La3Co2Ge3 (Cmcm) / r²SCAN / mean Bader basin volume (La) 24.1 Å³ / mean Bader basin volume (Co) 16.6 Å³ / mean Bader basin volume (Ge) 25.2 Å³